Calculated properties

r²SCAN run on Ba2Ag5Au3 (Ibam) finished: ⟨V_Bader⟩(Ba) = 26.7 Å^3, ⟨V_Bader⟩(Ag) = 21.9 Å^3, ⟨V_Bader⟩(Au) = 27.3 Å^3